Simulation summary

Al5PAs4 (space group Cm), neutral Al vacancy (site 4 of 5), 30-atom cell
functional: DFT-LDA
maximum site-projected spin moment: 0.092 Bohr magnetons

ordered Cd0.4Hg0.2Zn0.4Se0.8S0.2 (space group #8)
functional: PET-OMAD-S (machine-learned potential)
ΔE_f: -0.5 eV per atom

Sr3CdIrO6 (space group #167)
functional: HSE06 hybrid DFT
maximum site-projected spin moment: 0.463 Bohr magnetons

Ni2MnGa (space group #139), (100) surface, 3.7 Å thick film
functional: DFT-LDA
total magnetic moment per atom: 1.1 μ_B/atom

In3PAs2 (space group #119), (100) surface, 8.5 Å thick film
functional: HSE06 hybrid DFT
ionization energy: 5.4 eV

ordered Ge0.5Si0.5O2 (space group #20), (110) surface, 10.1 Å thick film
functional: HSE06@PBE
theoretical energy gap: 5.7 eV

YAlO3 (space group #148)
functional: DFT (PBEsol)
a-axis length: 5.206 angstrom
lattice parameter c: 14.30 angstrom
D_calc: 4.863 g/cm^3
mean nearest-neighbour (NN) spacing: 1.967 angstrom
avg. distance from Al to its 6 NNs: 1.951 angstrom
experiment: YAlO3 (perovskite, Pnma): density = 5.35 g/cm³ (from unit-cell volume)

L12 MnPt3, (111) surface, 4.5 Å thick film
functional: DFT (PBE)
surface energy σ: 1.6 J m-2

half-Heusler HfNiSn, (110) surface, 4.3 Å thick film
functional: r2SCAN meta-GGA
ionization energy: 4.3 eV

TiMoSe4 (space group #187), neutral V_Se (next to 3 Ti), 24-atom simulation cell, with respect to the elemental phases
functional: PET-MAD-S 1.6 (machine-learned potential)
remark: doubtful: it includes the strain energy of another functional's geometry
energy of formation: 1.7 eV

NaLi2N3C3O3 (space group #8)
functional: DFT (PBE)
static dielectric constant: 8

W3Ge2Si4 (space group #12), (010) surface, 4.6 Å thick film
functional: DFT (PBE)
mean nearest-neighbour (NN) spacing: 2.564 angstrom
distance between the top and bottom atomic planes of the slab: 3.055 angstrom
shortest interatomic distance: 2.512 angstrom

alpha-As, two-dimensional crystal, 2 ML
functional: r2SCAN+D3(BJ)
theoretical energy gap: 1.2 eV
experiment: bulk As (amorphous): band gap = 1.18 eV (300 K)

Mo2Ni3P (space group #194)
functional: PET-OMat-S (machine-learned potential)
cell volume per atom: 12 Å^3/atom

Ga3PO7 (space group #160), neutral V_O (2-fold site), 33-atom simulation cell, with respect to the elemental phases
functional: DFT (PBE)
energy of formation: 4.0 eV

ZnSnN2 (space group #160), (11-20) surface, 6.8 Å thick film
functional: DFT (PBEsol)
remark: doubtful: it includes the strain energy of another functional's geometry
surface energy σ: 1.4 J m-2